{"formula": "O diffusion along the Rh(111)/Al-terminated α-Al2O3(0001) coincidence interface", "case": "matched at 3:1 surface cells, rotated by 30°, Al2O3 strained by -2.2% and -2.2%", "xc": "r2SCAN meta-GGA", "remark": "this method missed its lab check; an idealized interface; some host atoms leave their sites in the lowest form; the cell's two interfaces act on each other across the thin layer", "ΔE(O_i) relative to the most stable O state there [eV]": 0.00}